Computed values

At the DFT-HSE06 level, Ag interstitial near the amorphous HfO2/amorphous InGaZn4O7 interface (depth 3.7 Å in amorphous InGaZn4O7 measured from interface 2, bonds to 4 O in the +5 charge state and to 3 O and 3 Zn in the +1 state) (remark: one site in one model; the defect moves or rebonds away from this site; its depth differs with its charge; this method missed its lab check) shows an isotropic 107Ag hyperfine splitting constant of the atom bearing the most spin density, in the +4 charge state of 112.6 MHz.
According to DFT-HSE06, interstitial Ag near the interface of amorphous Al2O3 on amorphous InGaZn4O7 (0.1 Å into the amorphous InGaZn4O7 from interface 1, bonded to 4 O at charge +3, bonded to 4 O + 1 Zn at charge +1) (remark: one site in one model; its depth differs with its charge; this method missed its lab check) has an isotropic 107Ag hyperfine splitting constant of the atom bearing the most spin density, in the +2 charge state of 146.8 MHz.